Computed values

diamond cubic silicon, (C<sub>i</sub>–Sb<sub>Si</sub>) defect complex, charge +2, spin 1/2, about Cs symmetry, nucleus: Si with 4 Si at 2.29 to 2.36 Å, 3.39 Å from the atom with the most spin, mean of 2 alike by DD-PBE0 on HSE06 geometries (remark: the isotropic part lacks core polarization) -> isotropic part of the ²⁹Si hyperfine tensor -30.5 MHz, anisotropic ²⁹Si hyperfine constant b (A∥ = a + 2b) -4.16 MHz